First-principles data

Within PBEsol, Si: the Si(001) surface with 1 B, 1 P and 3 H added, and 1 Si removed, structure 4053dd is found to have an energy from the start of -1.40 eV.